Calculated properties

With r²SCAN+rVV10 with HSE06 band edges, we obtain for the F_Se defect in trigonal selenium (P3121) an emission bandwidth at room temperature for hole capture by a center of charge -1 of 0.26 eV.
With r²SCAN with HSE06 band edges, we obtain for the Cl_O defect in Mg3Nb2O8 (Cmce) (8f site at (0, 0.0, 0.24)) (remark: further charges may be stable) an emission bandwidth at room temperature for hole capture by a center of charge 0 of 0.63 eV.